Task: estimate the r2SCAN+rVV10 result for CrHg2O4 (P2/c).
Answer: E_form -1.21 eV/atom

Task: estimate the r²SCAN result for As2U (P4/nmm).
Answer: E_form -0.89 eV/atom
When As2U (P4/nmm) is measured, the formation enthalpy is -251 kJ/mol (298 K).